Simulation summary

| crystal | symmetry | theory | result |
|---|---|---|---|
| Mg4InSn3 | Pmmm | r2SCAN | worst-axis resistivity scaling figure of merit ρ0 × λ 10.5 ×10⁻¹⁶ Ω m² |
| CaMg2In8 | C2/m, #12 | r2SCAN | elastic shear modulus 11.7 GPa; tensile modulus 32.2 GPa; Poisson's ratio (μ) 0.38; density 6.09 g/cm³; inverse volume compressibility 43.0 GPa; A^U 1.0 |
| Y3SbAs2 | Immm | r²SCAN+rVV10 | unscreened Drude plasma frequency ħω_p 2.05 eV; minimum principal-axis bare plasma energy ħω_p,min 1.96 eV; lowest plasmon excitation energy 15.93 eV; solar absorptance αs (opaque) 62 %; luminous transmittance T_lum for a 10 nm thin film 38 %; spectral extent of optical hyperbolicity 0.00 eV |
| Ca3RhAl3Si2 | P-62m, #189 | r2SCAN | avg. Bader vol. (Ca) 13.3 Å3; avg. Bader vol. (Rh) 33.2 Å3; avg. Bader vol. (Al) 13.1 Å3; avg. Bader vol. (Si) 33.0 Å3 |
| Ti8O13 | R-3, #148 | r²SCAN+U | energy separation to the next valence band of the same spin 0.05 eV |
| YPd2 | P6/mmm, #191 | r2SCAN | average volume per atom 20.1 Å^3/atom |
| TlCrGe2Cl8 | P-3, #147 | HSE06 | theoretical Eg 3.07 eV |
| Ra2PBr | R-3m, #166 | r²SCAN+rVV10 | energy above hull (E_hull) 0.0 meV per atom; E_coh 3.80 eV atom⁻¹; density 5.80 g/cm³; energy of formation including the spin-orbit interaction -1.708 eV atom⁻¹ |
| CuInTiS4 | Imma, #74 | HSE06 | theoretical Eg 0.58 eV |
| Na2TlMnCl6 | R3 | r²SCAN+U+rVV10 | Mn spin moment magnitude (with SOC) 4.39 μ_B |
| RbNaCa2Cl6 | R3, #146 | r²SCAN+rVV10 | avg. Bader vol. (Rb) 28.8 Å3; avg. Bader vol. (Na) 10.1 Å3; avg. Bader vol. (Ca) 13.0 Å3; avg. Bader vol. (Cl) 35.8 Å3 |
| Ba2LaFeO5 | P21/c, #14 | r²SCAN+U | number of 3d electrons per iron atom in filled states 5.8; iron 3d band centre (filled states only, valence band top at zero) -4.77 eV; number of 2p electrons per oxygen atom in filled states 5.1; oxygen 2p band centre (filled states only, valence band top at zero) -1.65 eV |